{"formula": "a-Al₂O₃ with a surface OH coverage of 7.2 per nm²", "case": "benzenethiol adsorbed, cell footprint 1.11 nm²", "xc": "ωB97M-V//r2SCAN+rVV10", "remark": "not checked against measurements; one patch of a glass that a learned potential made; the slab has a lower form", "molecular E_ads, negative for exothermic adsorption [eV]": -1.13}
{"formula": "clean p(2×2)-reconstructed Ge(100) surface with asymmetric dimers", "case": "SiH2Cl2 adsorbed, cell footprint 1.28 nm²", "xc": "r2SCAN+rVV10", "molecular E_ads, negative for exothermic adsorption [eV]": -0.51}
{"formula": "methylated amorphous SiO2 (a model of SiOCH), with 2.8 Si-CH3 and 1.4 OH per nm², carrying the product of Ru(chd)(CO)3 → Ru(chd)(CO)2* + CO", "case": "H2 adsorbed, cell footprint 1.45 nm²", "xc": "rev-vdW-DF2//r2SCAN+rVV10", "remark": "not checked against measurements; one patch of a glass that a learned potential made; the slab may have a lower form", "molecular E_ads, negative for exothermic adsorption [eV]": -0.09}
{"formula": "clean Ru(0001) surface", "case": "(ethylcyclopentadienyl)(pyrrolyl)ruthenium adsorbed, cell footprint 1.01 nm²", "xc": "optB88-vdW//r2SCAN+rVV10", "remark": "not checked against measurements; crowded by its periodic images; the adsorbed molecule has a nearly broken bond", "molecular E_ads, negative for exothermic adsorption [eV]": -3.88}
{"formula": "disordered RuO₂ adlayer on Ru(0001) with surface OH coverage of 3.8 per nm² (model of native RuOx on Ru)", "case": "butanethiol adsorbed, cell footprint 1.57 nm²", "xc": "rev-vdW-DF2//r2SCAN+rVV10", "remark": "not checked against measurements; its electronic state is in doubt; one patch of a glass that a learned potential made", "molecular E_ads, negative for exothermic adsorption [eV]": -1.49}
{"formula": "bare Mo(110)", "case": "MoCl5 adsorbed on a full inhibitor layer of butylphosphonic acid (bound by BuPO3H2 → PC4H10O3* + ½ H2; 5.9 per nm²), 1.54 nm² cell", "xc": "optB88-vdW//r2SCAN+rVV10", "remark": "not checked against measurements; the adsorbed precursor is ionized, so this holds only at about one per cell", "molecular E_ads, negative for exothermic adsorption [eV]": -1.53}
{"formula": "clean W(110) surface", "case": "triethylaluminium adsorbed on a full inhibitor layer of aniline (bound by aniline → C6H6N* + ½ H2; 2.0 per nm²), cell footprint 1.48 nm²", "xc": "rev-vdW-DF2//r2SCAN+rVV10", "remark": "not checked against measurements; the inhibitors move aside, over an unknown barrier", "molecular E_ads, negative for exothermic adsorption [eV]": -1.79}
{"formula": "a-Si₃N₄ slab terminated by NH₂ (4.3 nm⁻²) and NH (4.3 nm⁻²)", "case": "bis(ethylcyclopentadienyl)ruthenium adsorbed on a full inhibitor layer of 2,2,6,6-tetramethyl-3,5-heptanedione (enol) (bound by Hthd + NH2* → C11H19O2* + NH3; 1.7 per nm²), cell footprint 1.16 nm²", "xc": "HSE06-D3(BJ)//r2SCAN+rVV10", "remark": "not checked against measurements; one patch of a glass that a learned potential made; the slab has a lower form", "molecular E_ads, negative for exothermic adsorption [eV]": -0.80}
{"formula": "bare Cu(111)", "case": "3-hexyne adsorbed, 0.88 nm² cell", "xc": "r2SCAN+rVV10", "molecular E_ads, negative for exothermic adsorption [eV]": -1.90}
{"formula": "clean TiN(100) surface", "case": "bis(cyclopentadienyl)ruthenium adsorbed on a full inhibitor layer of ethanol (bound by EtOH → C2H5O* + ½ H2; 6.7 per nm²), cell footprint 1.78 nm²", "xc": "optB88-vdW//r2SCAN+rVV10", "remark": "not checked against measurements", "molecular E_ads, negative for exothermic adsorption [eV]": -0.61}
{"formula": "amorphous WO3 with 4.1 OH per nm² (a model of tungsten's native oxide)", "case": "tricarbonyl(trimethylenemethane)ruthenium adsorbed on a full inhibitor layer of acetic acid (bound by AcOH + OH* → C2H3O2* + H2O; 3.4 per nm²), 1.46 nm² cell", "xc": "rev-vdW-DF2//r2SCAN+rVV10", "remark": "not checked against measurements; one patch of a glass that a learned potential made", "molecular E_ads, negative for exothermic adsorption [eV]": -0.64}
{"formula": "bare C54-TiSi2(001)", "case": "MoCl5 adsorbed, 1.57 nm² cell", "xc": "RPBE//r2SCAN+rVV10", "remark": "not checked against measurements; the slab has a lower form", "molecular E_ads, negative for exothermic adsorption [eV]": -5.17}
{"formula": "a-HfO₂ with a surface OH coverage of 6.7 per nm²", "case": "H2O adsorbed on a full inhibitor layer of trichloro(propyl)silane (bound by Si(nPr)Cl3 + H* → SiC3H7Cl2* + HCl; 2.5 per nm²), cell footprint 1.19 nm²", "xc": "rev-vdW-DF2//r2SCAN+rVV10", "remark": "r2SCAN+rVV10 missed its lab check on layers' densities and losses; one patch of a glass that a learned potential made", "molecular E_ads, negative for exothermic adsorption [eV]": -0.64}
{"formula": "a-Ta₂O₅ with a surface OH coverage of 4.7 per nm²", "case": "bis(ethylcyclopentadienyl)ruthenium adsorbed on a full inhibitor layer of aniline (bound by aniline + OH* → C6H6N* + H2O; 3.9 per nm²), less one molecule per cell,, cell footprint 1.27 nm²", "xc": "optB88-vdW//r2SCAN+rVV10", "remark": "not checked against measurements; crowded by its periodic images; one patch of a glass that a learned potential made; the slab has a lower form", "molecular E_ads, negative for exothermic adsorption [eV]": -0.94}
{"formula": "amorphous MoO₃ surface bearing 4.1 OH groups per square nanometer, a model of the native oxide on Mo metal", "case": "MoCl5 adsorbed on a full inhibitor layer of 3-hexyne (bound by hexyne + H* → C6H11*; 2.7 per nm²), less one molecule per cell,, cell footprint 1.46 nm²", "xc": "HSE06-D3(BJ)//r2SCAN+rVV10", "remark": "not checked against measurements; one patch of a glass that a learned potential made", "molecular E_ads, negative for exothermic adsorption [eV]": -0.53}
{"formula": "clean p(2×2)-reconstructed Si(100) surface with asymmetric dimers", "case": "SiCl4 adsorbed, cell footprint 1.18 nm²", "xc": "rev-vdW-DF2//r2SCAN+rVV10", "remark": "this method missed its lab check on desorption", "molecular E_ads, negative for exothermic adsorption [eV]": -0.43}